compound, symmetry, theory, calculated band gap E_g [eV]
MgFeNpO6, "P-31c, no. 163", r2SCAN+U, 1.04
Sc(Se2O6)(SeO3), "Cc, no. 9", HSE06 hybrid DFT, 0.00
K3NpZr2Te6, "P-1, no. 2", HSE06 hybrid DFT, 0.00
C12H8Br2MnN4, "Pnnm, no. 58", HSE06 hybrid DFT, 2.77
NaCrPaS4, "Imma, no. 74", HSE06 hybrid DFT, 0.32
Ca3BiP, "P21/m, no. 11", HSE06 hybrid DFT, 0.78
Tl2MnI5, "P1, no. 1", HSE06 hybrid DFT, 0.00
MgNiPdSn, "F-43m, no. 216", HSE06 hybrid DFT, 0.00
PtCu4Au, "Pmmm, no. 47", r2SCAN meta-GGA, 0.00
KSeBr3, "P21/m, no. 11", HSE06 hybrid DFT, 2.77
Bi2CmO4I, "P4/mmm, no. 123", HSE06 hybrid DFT, 2.07
TlBr3, "C2/m, no. 12", HSE06 hybrid DFT, 2.37